DFT results

Crystal & Space group & Case & Theory & Remark & Result \\
\hline
AlGa$_2$Fe$_6$ (100) surface & C2/m & d$_{slab}$ = 3.9 Å & DFT-PBEsol & doubtful: the cells may differ in a second way, such as a distortion that only some of them made, so their differences needn't come from the stated change & net moment 1.55 μB/atom \\
HfSrP$_2$ & R3m & neutral Li$_\text{i}$, cell size N$_{atoms}$ = 28 & DFT-HSE06 & - & density of states within about 0.4 eV of the Fermi level 0.151 states/eV per atom \\
CdPb$_2$SSe$_2$ (110) surface & I4mm & d$_{slab}$ = 11.9 Å & DFT (LDA) & doubtful: it includes the strain energy of another functional's geometry & surface energy 0.26 J/m2 \\
LaBa$_3$S$_4$ & P2/c & neutral V$_\text{Ba}$ (site 2 of 3), cell size N$_{atoms}$ = 32 & DFT-PBEsol & - & density of states within about 0.4 eV of the Fermi level 0.233 states/eV per atom \\
Al$_4$Cu$_2$Ti$_3$ (010) surface & C2/m & d$_{slab}$ = 6.4 Å & AM05 & - & density of states within about 0.2 eV of the Fermi level 0.914 states/eV per atom \\
GaAgMgBa (11$\bar{2}$0) surface & R3m & d$_{slab}$ = 4.7 Å & DFT-PBEsol & - & surface energy 0.68 J/m2 \\
W4Mo3 & C2/m & - & MACE-MPA-0 (machine-learned potential) & - & shear modulus (Hill average) 137.2 GPa; Young's modulus (Hill average) 363.0 GPa; Poisson's ratio (Hill average) 0.323; longitudinal speed of sound in a polycrystal 5.860 km/s; transverse speed of sound in a polycrystal 2.996 km/s; elastic Debye temperature 397.5 K \\
BiLi$_3$O$_4$ & I$\bar{4}$3m & - & DFT-r2SCAN & - & energy of formation -1.64 eV/atom \\
GaAu$_2$BaGe & I$\bar{4}$m2 & - & DFT-r2SCAN & - & energy of formation -0.55 eV/atom \\
W2SeTe3 & Cm & sheet, 2 layers & r²SCAN+rVV10 & doubtful & ionization energy 4.56 eV \\
TiPdNiAu & I-4m2 & - & PET-OMat-S (machine-learned potential) & - & elastic constant C44 85.79 GPa; Poisson's ratio (Hill average) 0.343; longitudinal speed of sound in a polycrystal 4.682 km/s; transverse speed of sound in a polycrystal 2.289 km/s; elastic Debye temperature 312.7 K \\
BiInMg (010) surface & Pnma & d$_{slab}$ = 10.0 Å & DFT-HSE06 & - & density of states within about 0.2 eV of the Fermi level 0.309 states/eV per atom \\